Calculated properties

Q: What does r2SCAN+U give for Ca2TaWO6 (P21/c) (at 600 K)?
A: The lattice thermal conductivity along the a axis is 3.2 W/mK, the lattice thermal conductivity κl in the b direction is 3.2 W/mK and the lattice thermal conductivity κl in the c direction is 3.2 W/mK.

Q: What does r2SCAN+U give for MnMg2SbO6 (P1) (temperature: 300 K)?
A: The κL is 12 W/mK, the κL (isotopically pure) is 12 W/mK, the lattice thermal conductivity of a polycrystal with 100 nm grains is 6.8 W/mK, the thermal diffusivity α (lattice only) is 4.0 mm²/s, the volumetric specific heat at constant volume is 2.88 MJ/(m³ K) and the heat-capacity-weighted anharmonic phonon linewidth as a percentage of frequency is 1.2.

Task: estimate the r²SCAN result for Cu2GaAlS4 (I-4) (at 300 K).
Answer: lattice thermal conductivity along the a axis 8.3 W/mK, lattice thermal conductivity κl in the b direction 8.3 W/mK and lattice thermal conductivity κl in the c direction 8.0 W/mK

Q: What does r²SCAN give for MgTeO4 (P2_1/c) (temperature: 600 K)?
A: The κL is 8.5 W/mK, the κL (isotopically pure) is 8.6 W/mK, the lattice thermal conductivity of a polycrystal with 100 nm grains is 6.4 W/mK, the thermal diffusivity α (lattice only) is 2.5 mm²/s, the volumetric specific heat at constant volume is 3.37 MJ/(m³ K) and the heat-capacity-weighted anharmonic phonon linewidth as a percentage of frequency is 2.2.

Task: estimate the r2SCAN+rVV10 result for ErSeI (Pmmn) (temperature: 600 K).
Answer: lattice thermal conductivity along the a axis 1.8 W/mK, lattice thermal conductivity κl in the b direction 1.5 W/mK and lattice thermal conductivity κl in the c direction 0.28 W/mK

Task: estimate the r²SCAN result for PtCuO2 (Pmna) (temperature: 300 K).
Answer: κL 50 W/mK, κL (isotopically pure) 52 W/mK, lattice thermal conductivity of a polycrystal with 100 nm grains 19 W/mK, thermal diffusivity α (lattice only) 19 mm²/s, volumetric specific heat at constant volume 2.71 MJ/(m³ K) and heat-capacity-weighted anharmonic phonon linewidth as a percentage of frequency 0.59

Q: What does r2SCAN+rVV10 give for suredaite (SnPbS3) (temperature: 600 K)?
A: The lattice thermal conductivity along the a axis is 0.56 W/mK, the lattice thermal conductivity κl in the b direction is 1.6 W/mK and the lattice thermal conductivity κl in the c direction is 0.58 W/mK.

Q: What does r2SCAN+U give for AlNiAgF6 (P-31c) (temperature: 300 K)?
A: The κL is 2.2 W/mK, the κL (isotopically pure) is 2.2 W/mK, the lattice thermal conductivity of a polycrystal with 100 nm grains is 2.0 W/mK, the thermal diffusivity α (lattice only) is 0.85 mm²/s, the volumetric specific heat at constant volume is 2.59 MJ/(m³ K) and the heat-capacity-weighted anharmonic phonon linewidth as a percentage of frequency is 2.7.

Q: What does r²SCAN give for SnRh2MgO6 (R3) (temperature: 600 K)?
A: The κL is 11 W/mK, the κL (isotopically pure) is 11 W/mK, the lattice thermal conductivity of a polycrystal with 100 nm grains is 6.4 W/mK, the thermal diffusivity α (lattice only) is 3.1 mm²/s, the volumetric specific heat at constant volume is 3.49 MJ/(m³ K) and the heat-capacity-weighted anharmonic phonon linewidth as a percentage of frequency is 1.6.

Task: estimate the r2SCAN+rVV10 result for ordered CrTeBr0.5Cl0.5 (Pmm2) (temperature: 300 K) (remark: metallic, and in good metals electrons carry most of the heat; the lattice part leaves out scattering by electrons, so may be too high).
Answer: lattice thermal conductivity along the a axis 13 W/mK, lattice thermal conductivity κl in the b direction 6.3 W/mK and lattice thermal conductivity κl in the c direction 1.1 W/mK

Task: estimate the r²SCAN result for Ga2SeS2 (Imm2) (temperature: 600 K).
Answer: κL 4.7 W/mK, κL (isotopically pure) 4.7 W/mK, lattice thermal conductivity of a polycrystal with 100 nm grains 3.3 W/mK, thermal diffusivity α (lattice only) 2.7 mm²/s, volumetric specific heat at constant volume 1.76 MJ/(m³ K) and heat-capacity-weighted anharmonic phonon linewidth as a percentage of frequency 2.2

Task: estimate the r2SCAN+U result for NiTm2BaO5 (Immm) (temperature: 300 K).
Answer: κL 3.5 W/mK, κL (isotopically pure) 3.5 W/mK, lattice thermal conductivity of a polycrystal with 100 nm grains 2.8 W/mK, thermal diffusivity α (lattice only) 1.3 mm²/s, volumetric specific heat at constant volume 2.62 MJ/(m³ K) and heat-capacity-weighted anharmonic phonon linewidth as a percentage of frequency 4.8

Q: What does r²SCAN give for magnesium orthovanadate (R-3m) (temperature: 600 K)?
A: The lattice thermal conductivity along the a axis is 4.5 W/mK, the lattice thermal conductivity κl in the b direction is 4.5 W/mK and the lattice thermal conductivity κl in the c direction is 5.0 W/mK.

Q: What does r2SCAN+rVV10 give for BeTe (R-3m) (at 600 K)?
A: The lattice thermal conductivity along the a axis is 13 W/mK, the lattice thermal conductivity κl in the b direction is 13 W/mK and the lattice thermal conductivity κl in the c direction is 1.0 W/mK.

Task: estimate the r²SCAN result for ilmenite zinc metastannate (temperature: 300 K).
Answer: κL 7.1 W/mK, κL (isotopically pure) 7.2 W/mK, lattice thermal conductivity of a polycrystal with 100 nm grains 4.4 W/mK, thermal diffusivity α (lattice only) 2.5 mm²/s, volumetric specific heat at constant volume 2.83 MJ/(m³ K) and heat-capacity-weighted anharmonic phonon linewidth as a percentage of frequency 2.3

Q: What does r2SCAN+U give for PtFe2Ba3O9 (P6_3mc) (temperature: 600 K)?
A: The lattice thermal conductivity along the a axis is 1.4 W/mK, the lattice thermal conductivity κl in the b direction is 1.4 W/mK and the lattice thermal conductivity κl in the c direction is 1.4 W/mK.

Q: What does r²SCAN give for NaZnHSe (R-3m) (at 300 K)?
A: The lattice thermal conductivity along the a axis is 2.3 W/mK, the lattice thermal conductivity κl in the b direction is 2.3 W/mK and the lattice thermal conductivity κl in the c direction is 1.0 W/mK.

Task: estimate the r²SCAN result for ordered Sn0.5Ge0.25Si0.25 (I-42d) (temperature: 300 K).
Answer: lattice thermal conductivity along the a axis 59 W/mK, lattice thermal conductivity κl in the b direction 59 W/mK and lattice thermal conductivity κl in the c direction 57 W/mK

Task: estimate the r²SCAN result for lithium hexafluoroarsenate (R-3) (temperature: 300 K).
Answer: κL 1.9 W/mK, κL (isotopically pure) 1.9 W/mK, lattice thermal conductivity of a polycrystal with 100 nm grains 1.7 W/mK, thermal diffusivity α (lattice only) 0.70 mm²/s, volumetric specific heat at constant volume 2.77 MJ/(m³ K) and heat-capacity-weighted anharmonic phonon linewidth as a percentage of frequency 7.0

Q: What does r²SCAN give for GaMnNd3S7 (P6_3) (temperature: 300 K)?
A: The κL is 1.8 W/mK, the κL (isotopically pure) is 1.9 W/mK, the lattice thermal conductivity of a polycrystal with 100 nm grains is 1.3 W/mK, the thermal diffusivity α (lattice only) is 1.1 mm²/s, the volumetric specific heat at constant volume is 1.71 MJ/(m³ K) and the heat-capacity-weighted anharmonic phonon linewidth as a percentage of frequency is 2.4.

Q: What does r2SCAN+U give for In2MnF6 (P-1) (temperature: 300 K)?
A: The κL is 1.8 W/mK, the κL (isotopically pure) is 1.8 W/mK, the lattice thermal conductivity of a polycrystal with 100 nm grains is 1.6 W/mK, the thermal diffusivity α (lattice only) is 0.67 mm²/s, the volumetric specific heat at constant volume is 2.67 MJ/(m³ K) and the heat-capacity-weighted anharmonic phonon linewidth as a percentage of frequency is 7.6.

Task: estimate the r²SCAN result for copper tungstate (P-1) (temperature: 300 K).
Answer: κL 6.1 W/mK, κL (isotopically pure) 6.2 W/mK, lattice thermal conductivity of a polycrystal with 100 nm grains 4.0 W/mK, thermal diffusivity α (lattice only) 2.4 mm²/s, volumetric specific heat at constant volume 2.53 MJ/(m³ K) and heat-capacity-weighted anharmonic phonon linewidth as a percentage of frequency 2.0

Task: estimate the r²SCAN result for MnLaOTe2 (C2/m) (temperature: 300 K) (remark: metallic, and in good metals electrons carry most of the heat; the lattice part leaves out scattering by electrons, so may be too high).
Answer: κL 2.0 W/mK, κL (isotopically pure) 2.1 W/mK, lattice thermal conductivity of a polycrystal with 100 nm grains 1.7 W/mK, thermal diffusivity α (lattice only) 1.2 mm²/s, volumetric specific heat at constant volume 1.66 MJ/(m³ K) and heat-capacity-weighted anharmonic phonon linewidth as a percentage of frequency 4.1

Task: estimate the r²SCAN result for ScCuS2 (C2/m) (temperature: 600 K).
Answer: κL 1.6 W/mK, κL (isotopically pure) 1.6 W/mK, lattice thermal conductivity of a polycrystal with 100 nm grains 1.2 W/mK, thermal diffusivity α (lattice only) 0.72 mm²/s, volumetric specific heat at constant volume 2.22 MJ/(m³ K) and heat-capacity-weighted anharmonic phonon linewidth as a percentage of frequency 7.8

Task: estimate the r²SCAN result for Pd3Ti2 (Cmcm) (temperature: 600 K) (remark: metallic, and in good metals electrons carry most of the heat; by r2SCAN, their part is 15 W/(m K) at 300 K; the lattice part leaves out scattering by electrons, so may be too high).
Answer: κL 1.3 W/mK, κL (isotopically pure) 1.4 W/mK, lattice thermal conductivity of a polycrystal with 100 nm grains 1.3 W/mK, thermal diffusivity α (lattice only) 0.51 mm²/s, volumetric specific heat at constant volume 2.65 MJ/(m³ K) and heat-capacity-weighted anharmonic phonon linewidth as a percentage of frequency 4.9

Task: estimate the r²SCAN result for platinum tetrafluoride (Fdd2) (temperature: 600 K).
Answer: κL 1.9 W/mK, κL (isotopically pure) 1.9 W/mK, lattice thermal conductivity of a polycrystal with 100 nm grains 1.6 W/mK, thermal diffusivity α (lattice only) 0.62 mm²/s, volumetric specific heat at constant volume 3.05 MJ/(m³ K) and heat-capacity-weighted anharmonic phonon linewidth as a percentage of frequency 5.9

Task: estimate the r²SCAN result for GaBa4SbO8 (Cmmm) (temperature: 300 K).
Answer: lattice thermal conductivity along the a axis 4.1 W/mK, lattice thermal conductivity κl in the b direction 3.6 W/mK and lattice thermal conductivity κl in the c direction 4.0 W/mK

Task: estimate the r²SCAN result for La6Sb4O12Te3 (Fd-3m) (temperature: 600 K).
Answer: κL 1.5 W/mK, κL (isotopically pure) 1.5 W/mK, lattice thermal conductivity of a polycrystal with 100 nm grains 1.1 W/mK, thermal diffusivity α (lattice only) 0.71 mm²/s, volumetric specific heat at constant volume 2.05 MJ/(m³ K) and heat-capacity-weighted anharmonic phonon linewidth as a percentage of frequency 5.3

Task: estimate the r²SCAN result for Ti2ZnLa2O8 (P-4m2) (temperature: 600 K).
Answer: lattice thermal conductivity along the a axis 4.2 W/mK, lattice thermal conductivity κl in the b direction 4.2 W/mK and lattice thermal conductivity κl in the c direction 2.2 W/mK

Task: estimate the r2SCAN+rVV10 result for SrSb2O4 (C2/m) (temperature: 300 K).
Answer: κL 4.0 W/mK, κL (isotopically pure) 4.0 W/mK, lattice thermal conductivity of a polycrystal with 100 nm grains 3.1 W/mK, thermal diffusivity α (lattice only) 2.1 mm²/s, volumetric specific heat at constant volume 1.89 MJ/(m³ K) and heat-capacity-weighted anharmonic phonon linewidth as a percentage of frequency 3.2

Task: estimate the r2SCAN+rVV10 result for Sr2SiTe2Se2 (P21/m) (at 300 K).
Answer: lattice thermal conductivity along the a axis 0.52 W/mK, lattice thermal conductivity κl in the b direction 0.61 W/mK and lattice thermal conductivity κl in the c direction 0.66 W/mK

Task: estimate the r²SCAN result for Gd4GeO8 (Pnma) (at 300 K).
Answer: lattice thermal conductivity along the a axis 2.2 W/mK, lattice thermal conductivity κl in the b direction 3.1 W/mK and lattice thermal conductivity κl in the c direction 3.3 W/mK